Calculated properties

Ga4W [Im-3m] by HSE -> calculated gap between filled and empty levels 0.000 eV
CaSrNI [P-6m2], neutral nitrogen monovacancy, 32 atoms/cell by HSE -> calculated gap between filled and empty levels 0.000 eV
Ti2La2SiO9 [C2/m], vanadium on the titanium site (site 1 of 2), 1-in-4 replacement by r2SCANh -> calculated gap between filled and empty levels 1.547 eV, largest spin moment on one atom 0.961 μB
ordered In0.5Ga0.5P0.5Sb0.5 [I2_12_12_1] by LDA -> calculated gap between filled and empty levels 0.071 eV
Hf2PbBaO6 [Amm2], gallium on the lead site, 1-in-4 replacement by r²SCAN -> calculated gap between filled and empty levels 1.300 eV
Sn2CdPbTe4 [P2/m], neutral cadmium antisite on the lead site, 32 atoms/cell by GGA-PBEsol -> calculated gap between filled and empty levels 0.000 eV
ordered In0.5Al0.5Sb [R3m], lead on the aluminum site, 1-in-7 replacement by LDA -> calculated gap between filled and empty levels 0.000 eV
ordered GaTe0.25Se0.75 [P6_3mc], germanium on the gallium site (site 1 of 4), doped with 12.5% germanium by LAK -> calculated gap between filled and empty levels 0.000 eV
ZrPdSi [Pnma], Cu substituting for Pd, 25% Cu by BEEF-vdW -> calculated gap between filled and empty levels 0.000 eV
ordered Cd0.75Hg0.25S0.75Te0.25 [Pmm2], bismuth on the sulfur site (site 2 of 3), 1-in-12 replacement by PBEsol+D3(BJ) -> calculated gap between filled and empty levels 0.000 eV
In2Al2As3Sb [P3m1], Bi substituting for Sb, 1 in 4 by GGA-PBEsol -> calculated gap between filled and empty levels 0.000 eV
ordered HfS0.25Se1.75 [Pm], tantalum on the hafnium site (site 3 of 4), 1-in-8 replacement by HSE06+D3(BJ) -> calculated gap between filled and empty levels 0.000 eV
ordered Ge0.8125Si0.1875 [Cm], manganese on the silicon site (site 2 of 3), 1-in-12 replacement by r²SCAN (remark: doubtful: the moment doesn't fit the electron count, so bands are partly filled on this k-mesh) -> calculated gap between filled and empty levels 0.000 eV
SnCdSc2O6 [R3], neutral tin antisite on the cadmium site, 40 atoms/cell by HSE -> calculated gap between filled and empty levels 2.448 eV
Sr3IrO6 [P21/c] by rVV10 (remark: not the ground state) -> calculated gap between filled and empty levels 0.000 eV
AlIn5As4Sb2 [P1], neutral arsenic antisite on the indium site (site 1 of 5), 24 atoms/cell by r²SCAN -> calculated gap between filled and empty levels 0.020 eV
Ga5AlAs3Sb3 [P3m1] by vdW-DF3-opt2 -> calculated gap between filled and empty levels 0.000 eV
NiMg2Br6 [C2/m] by PBE0 -> calculated gap between filled and empty levels 4.357 eV, largest spin moment on one atom 1.657 μB
Cu3Fr3As2 [R-3m], tin on the arsenic site, 1-in-8 replacement by HSE -> calculated gap between filled and empty levels 0.528 eV, net spin moment of the cell 1 μB, largest spin moment on one atom 0.152 μB
BiCu2AgF8 [I422], neutral native silver interstitial, 24 atoms/cell by HSE -> calculated gap between filled and empty levels 0.000 eV, net spin moment of the cell 3 μB, largest spin moment on one atom 0.658 μB
SnGe5 [P3m1], gallium on the tin site (site 1 of 2), 1-in-8 replacement by HSE -> calculated gap between filled and empty levels 0.000 eV
In4NP2As [P1] by GGA-PBEsol -> calculated gap between filled and empty levels 0.000 eV
In2Ga5As5Sb2 [Cm] by vdW-DF-cx -> calculated gap between filled and empty levels 0.000 eV
NaCdAs [Pnma], Sn substituting for As, 25% Sn by GGA-PBEsol -> calculated gap between filled and empty levels 0.000 eV